Simulation summary

Q: What does r²SCAN give for Mo3RuCo2Si3 (space group P3m1)?
A: The E_f is -0.06 eV atom⁻¹.

In experiments on undoped HfSe2 (P-3m1), the band gap is 1.1 eV.
Q: What does DD-RSH-CAM give for Mo_Hf in 1T-HfSe₂ (space group P3̄m1, No. 164) (on 1 of 9 sublattice sites)?
A: The calculated widest gap in the density of states around EF is 0.562 eV, the total spin magnetic moment of the cell is 2.001 Bohr magnetons and the maximum atom-resolved spin moment is 2.353 Bohr magnetons.

Task: estimate the CAM-B3LYP result for Sb_As× (site 1 of 2) in Ga₇PAs₂Sb₄ (space group Imm2, No. 44) (28-atom supercell).
Answer: calculated widest gap in the density of states around EF 3.126 eV and calculated gap between the highest occupied and lowest unoccupied levels 3.126 eV

Task: estimate the PBEsol result for MoIrO6 (space group P4/mnc).
Answer: a-axis length 5.309 Å and lattice parameter c 7.511 Å